compound  space group  method  bulk modulus B [GPa]
zinc metatitanate  #12  DFT-PBE  129